* Bi₂SnGa₂ (I4/mmm), (101) facet, thickness t = 7.5 Å: HISS (remark: doubtful) mean density of states in a window of roughly ±0.2 eV centred on E_F 0.392 states/eV per atom
* ZnIn2S4, Pb substituting for In (4-fold site) in a sheet, 1 in 8: HSE12s (remark: doubtful) work function φ 6.02 eV
* SnAg₂La₅ (I4/mcm), neutral tin-site vacancy, 32-site supercell, all Δμ = 0 relative to the elemental phases: GGA-PBEsol formation energy E_f 2.87 eV
* Zn₂Ni₅As (I4/mmm), (100) facet, thickness t = 9.0 Å: HSE12s mean density of states in a window of roughly ±0.2 eV centred on E_F 0.406 states/eV per atom
* BaSrCaRuO6 (F-43m): WC (remark: not the ground state) volume 14.0 Å^3/atom
* Pb₂As₃O₆Br (P2₁/m), substitutional silicon impurity at the arsenic site (site 1 of 3), 1/12 substitution: GGA-PBEsol net spin magnetic moment per cell 1 μ_B
* Ga₅NiU (P4/mmm), neutral antisite nickel on the gallium sublattice (12-fold site), 28-atom simulation cell: DFT-LDA (remark: not the ground state; doubtful) net spin magnetic moment per cell 3.06 μ_B
* Zn₃AuSr₄ (Pmm2), neutral xenon interstitial defect, 32-atom simulation cell: GGA-PBEsol mean density of states in a window of roughly ±0.4 eV centred on E_F 0.766 states/eV per atom
* AlCo₂Ta (Fm-3m), substitutional copper impurity at the aluminum site, 1/8 substitution: r²SCAN substitution energy 1.98 eV
* AlZnMg₃ (C2/m), (100) facet, thickness t = 10.4 Å: DFT-LDA mean density of states in a window of roughly ±0.2 eV centred on E_F 0.314 states/eV per atom
* GaCu₂PdSc₄ (R-3m), neutral antisite copper on the palladium sublattice, 32-atom simulation cell: HSE mean density of states in a window of roughly ±0.4 eV centred on E_F 0.536 states/eV per atom
* SnIrMnTi (F-43m), (110) facet, thickness t = 4.4 Å: r²SCAN (remark: doubtful) maximum site-projected spin moment 3.901 μ_B
* Ni₂Mo, (001) slab, around 11 angstroms thick, outermost nickel swapped out for platinum: GGA-PBEsol mean density of states in a window of roughly ±0.2 eV centred on E_F 0.863 states/eV per atom
* ZnAgAu₂ (P4/mmm), (110) facet, thickness t = 4.2 Å: GGA-PBEsol mean density of states in a window of roughly ±0.2 eV centred on E_F 0.264 states/eV per atom
* ZnMg₅GeO₈ (Immm): rigid-ion Morse (force field) K_0 149 GPa
* InMoNb₁₄ (P4/mmm): HSE mean density of states in a window of roughly ±0.4 eV centred on E_F 0.861 states/eV per atom
* Ni5Ge (C2/m), (100) surface, 7.4 Å film: HSE calculated E_g 0.00 eV
* Ca2CrTaO6 (C2/m), neutral Cr-on-Ca antisite, 40-atom cell, from the pure elements: HSE (remark: not the ground state; doubtful: it includes the strain energy of another functional's geometry) formation energy E_f 3.70 eV
* TiHfGe (P4/nmm), substitutional niobium impurity at the hafnium site, 1/8 substitution: GGA-PBEsol mean density of states in a window of roughly ±0.4 eV centred on E_F 0.738 states/eV per atom
* Mg4NiCu2 (R-3m): r²SCAN mean density of states in a window of roughly ±0.4 eV centred on E_F 0.368 states/eV per atom
* CrHf₂N₃ (Immm), (001) facet, thickness t = 9.2 Å: HSE work function φ 3.71 eV
* Ge₂SnTe₄ (P-1), substitutional antimony impurity at the germanium site, 1/10 substitution: PET-OMat-S (machine-learned potential) substitution energy -0.17 eV
* Zr4InGeN2 (P-6m2), neutral Ge-on-In antisite, 32-atom cell, from the pure elements: r²SCAN+D3(BJ) formation energy E_f 0.13 eV
* tricopper silicide (Cu₃Si), (0001) slab, around 8 angstroms thick, outermost copper swapped out for gold: rVV10 (remark: doubtful) work function φ 5.12 eV